Computed values

According to DFT (r2SCAN), the Hf₆(CN₂)C₂N₃(011̄4) surface [P3̄m1, #164] has a surface energy σ of 1.55 J m-2.
According to DFT (r2SCAN), Ru₃IrGa₃Si₂ [I4mm, #107] has a density of 10.48 g/cc, an energy relative to the most stable decomposition products of 83 meV per atom, an atomisation energy per atom of 5.36 eV per atom and a DOS at the Fermi level of 0.25 per eV per atom.
At the DFT (r2SCAN) level, Hf₂CN [I4₁/amd, #141] shows a calculated VBM–CBM gap of 0.00 eV.
According to DFT (r2SCAN), the Ag₂TiAl(001) surface [P4mm, #99] has a surface energy σ of 0.97 J m-2.
According to DFT (r2SCAN), Dy₃Sc₂Ga₃O₁₂ garnet has a cell volume per atom of 12.1 Å³ per atom.
At the DFT (r2SCAN) level, InZr₂N₃ [R3̄m, #166] shows a density of 6.46 g/cc, an energy relative to the most stable decomposition products of 55 meV per atom, an atomisation energy per atom of 6.05 eV per atom and a DOS at the Fermi level of 0.05 per eV per atom.
At the DFT (r2SCAN) level, the HfRuTe(110) surface [F4̄3m, #216] shows a surface energy σ of 1.43 J m-2.
At the DFT (r2SCAN) level, Cu₃In₅Sn [P3m1, #156] shows an enthalpy of formation of -0.06 eV per atom.
At the QSGW with the vertex level, rock-salt CdS [Fm3̄m, #225] shows a fundamental gap from vertex-corrected quasiparticle self-consistent GW of 1.58 eV and a lowest direct QP bandgap (QSGW incl. vertex correction) of 2.89 eV. In experiments on CdS (greenockite, P63mc), the band gap is 2.4 eV. In experiments on CdS (phase not stated), the band gap is 2.4 eV (bulk macrocrystals).
At the hybrid DFT (HSE06) level, Cd₂₁NiSe₂₂ [P1̄, #2] shows a net spin moment of 0.00 μ_B/atom.
According to hybrid DFT (HSE06), Rb₂Ta₂MoTeO₁₂ [C2, #5] has a calculated VBM–CBM gap of 4.14 eV.
According to r2SCAN+rVV10, PtGeS [P2₁3, #198] has a density of 9.79 g/cc, an energy relative to the most stable decomposition products of 18 meV per atom and an atomisation energy per atom of 5.09 eV per atom.